HSE06+D3(BJ) predicts that Cs2SnPbI6 [P4/mmm] (remark: doubtful: it includes the strain energy of another functional's geometry) has a ΔE_mix vs. Pm3̄m CsSnI₃ and Pm3̄m CsPbI₃ of 0.371 meV/atom.

SCAN predicts that Cs₃I₉PbSn₂ [P3̄m1] (remark: doubtful: it includes the strain energy of another functional's geometry) has a ΔE_mix vs. Pm3̄m CsSnI₃ and Pm3̄m CsPbI₃ of 1.017 meV/atom.

PET-MAD-S 1.6 (machine-learned potential) predicts that Cs4SnPb3I12 [Im-3m] (remark: doubtful: the cell and its end members may not have kept one structure) has a ΔE_mix vs. Pm3̄m CsSnI₃ and Pm3̄m CsPbI₃ of 1.363 meV/atom.